First-principles data

| Compound | Symmetry | System | expt. | Method | Remark | Result |
|---|---|---|---|---|---|---|
| ThU3C4 | Cmmm | - | - | r2SCAN | - | heat of formation -0.3 eV atom⁻¹ |
| LaPaO4 | R-3m | - | - | PBEsol | - | D_calc 8.69 g/cm3; energy relative to competing phases -141 meV/atom |
| LuPa3N4 | P4/nmm | - | - | PBEsol | - | mean atomic volume 14 Å3/atom |
| Lu3SeS | P4/nmm | - | - | r2SCAN+D4 | - | D_calc 9.26 g/cm3; energy relative to competing phases 46 meV/atom; D(E_F) 0.39 per eV per atom |
| Be2B5C5 | P21/m | - | - | r2SCAN | - | D_calc 2.26 g/cm3; energy relative to competing phases 131 meV/atom; crystal binding energy relative to isolated atoms 6.40 eV atom⁻¹; D(E_F) 0.19 per eV per atom |
| aluminum orthotantalate | I-4m2 | - | AlTaO4 (alumotantite, Pbcn): density 7.47 g/cm³ | r2SCAN | - | D_calc 6.59 g/cm3; energy relative to competing phases 79 meV/atom; crystal binding energy relative to isolated atoms 6.95 eV atom⁻¹ |
| lithium metaantimonate | R-3 | - | - | r2SCAN | - | magnetic moment 0.0 μB/atom |
| Nb3C2As | P63/mmc | (10-10) surface | - | r2SCAN | on (10−10) | r²SCAN barrier height E_b for dissociative chemisorption of gaseous H2O 0.00 eV |